DFT results

SnGe3O8 (C2/m), -1% uniaxial strain along [100] by DFT (PBEsol) -> hole mass (harmonic mean over directions) 1.401 m_e, energy relative to the unstrained cell 0.584 meV/atom, uniaxial stress, positive in tension -1.544 GPa
C7H8O2S (P-1) by HSE06+D3 (remark: doubtful) -> hole mass (harmonic mean over directions) 4.077 m_e
P8SiSn3Zn4 (C2, monoclinic) by r2SCAN meta-GGA -> hole mass (harmonic mean over directions) 0.230 m_e
SSe2 (P1, triclinic) by N12-SX (remark: doubtful) -> hole mass (harmonic mean over directions) 1.395 m_e
BeZn4Se5 (I-4) by r2SCAN meta-GGA -> hole mass (harmonic mean over directions) 0.318 m_e
Cu3P (Pm-3m, cubic) by revTPSS -> hole mass (harmonic mean over directions) 0.697 m_e
Br3ClCs2Ge (Immm, orthorhombic) by DFT (PBEsol) -> hole mass (harmonic mean over directions) 0.171 m_e, shear modulus (Hill average) 7.71 GPa, Young's modulus (Hill average) 20.31 GPa, Poisson's ratio (Hill average) 0.317, longitudinal speed of sound in a polycrystal 2.672 km/s
N2SrZr (I-42d, tetragonal), at 6 GPa by DFT (PBEsol) -> hole mass (harmonic mean over directions) 0.939 m_e
InAl3P3Sb (Pmm2) by rSCAN (remark: doubtful) -> hole mass (harmonic mean over directions) 0.286 m_e
Te (R-3, rhombohedral), at 1.5 GPa by EV93 -> hole mass (harmonic mean over directions) 0.176 m_e; vs observed: Te (P3121) at ambient pressure: hole mass 0.19 m_e (density-of-states)
AlGa3In4P8 (P-4m2, tetragonal) by DFT (PBEsol) -> hole mass (harmonic mean over directions) 0.186 m_e, median energy of the optical transitions 4.192 eV
Al7As3Sb4 (R3, rhombohedral), on the lattice of Ga7As3Sb4 by DFT (PBEsol) -> hole mass (harmonic mean over directions) 0.211 m_e
Hf4Ni2PdPtSi4 (Pm, monoclinic) by DFT (PBEsol) -> hole mass (harmonic mean over directions) 0.710 m_e
Br2Cd (I-42d, tetragonal) by r2SCAN meta-GGA -> hole mass (harmonic mean over directions) 1.132 m_e
alpha-O (C2/m), at 3 GPa by DFT-LDA (remark: doubtful) -> hole mass (harmonic mean over directions) 3.586 m_e
C10H10O4S2 (P-1, triclinic), at 4 GPa by rVV10 -> hole mass (harmonic mean over directions) 1.191 m_e
GeH4 (I-43m, cubic), at 1 GPa by rVV10 -> hole mass (harmonic mean over directions) 0.837 m_e
triclinic rubrene (C42H28) (P-1) by HSE06+D3 (remark: doubtful) -> hole mass (harmonic mean over directions) 2.488 m_e
Ca3N2 (P6_3/mmc, hexagonal) by TASK -> hole mass (harmonic mean over directions) 1.714 m_e, median energy of the optical transitions 6.148 eV
C20H28Se4 (P-1, triclinic), on the lattice of C20H28S4 by r2SCAN+D3(BJ) (remark: doubtful: the cell isn't fully relaxed) -> hole mass (harmonic mean over directions) 1.203 m_e
PbS6SnSr4 (C2/m, monoclinic) by GLLB-SC (remark: doubtful) -> hole mass (harmonic mean over directions) 0.505 m_e
Cl2CrF (Immm, orthorhombic), +2% biaxial strain in the (001) plane, other dimensions held by SCAN -> hole mass (harmonic mean over directions) 2.015 m_e, largest spin moment on one atom 2.888 μB
CdMn2O4 (Imma, orthorhombic) by r2SCAN+rVV10 -> hole mass (harmonic mean over directions) 0.953 m_e, largest spin moment on one atom 4.070 μB
cyclododecasulfur (S), +3% biaxial strain in the (001) plane, other dimensions held by rev-vdW-DF2 (remark: doubtful) -> hole mass (harmonic mean over directions) 2.004 m_e